First-principles data

KBaFeRhO6 (F-43m) was studied in r2SCAN+U, where its V/N equals 12.5 Å3/atom. Lu₂MgSe₄ (No. 119) was studied in r2SCAN+rVV10, where its K0 equals 65 GPa.